{"formula": "SrPtH4", "sg": "Immm, #71", "case": "neutral missing Pt atom, 36-site supercell, all Δμ = 0 relative to the elemental phases", "xc": "AM05", "remark": "doubtful: it includes the strain energy of another functional's geometry", "E_f [eV]": 3.13}
{"formula": "Ag2Zn3Al2", "sg": "C2/m, #12", "case": "neutral missing Zn atom (next to 4 Ag, 3 Al and 5 Zn), 28-site supercell, all Δμ = 0 relative to the elemental phases", "xc": "SOGGA", "remark": "doubtful: it includes the strain energy of another functional's geometry", "E_f [eV]": 0.69}
{"formula": "Hg4ZnSe2Te3", "sg": "Imm2", "case": "neutral Te vacancy (site 1 of 3), 30-atom cell, from the pure elements", "xc": "PBEsol", "E_f [eV]": 1.86}
{"formula": "Al4P3As", "sg": "Pmm2", "case": "neutral Al vacancy (next to 4 P), 32-atom cell, from the pure elements", "xc": "PBEsol", "remark": "doubtful", "E_f [eV]": 5.15}